Within DFT (r2SCAN), a neutral Zn vacancy (next to 4 Cu, 2 Rh and 6 Zn) in RhCu2Zn5 (C2/m) (32-atom cell) is found to have a density of states within about 0.4 eV of the Fermi energy of 0.275 states/eV per atom.

The (010) surface plane of β-UCdO4 (slab thickness = 10.6 Å) was studied in HSEsol, where its ionization potential equals 7.79 eV.

Within HSE06+D3, SbSeS (#8) is found to have a ΔH_mix relative to SbSe2 (C2/m) and SbS2 (C2/m) of 9.987 meV per atom.

The Au_Hf defect (6-fold site) in Hf3Ge2 (#127) (site fraction 1/18) was studied in DFT (PBEsol), where its density of states within about 0.4 eV of the Fermi energy equals 0.590 states/eV per atom.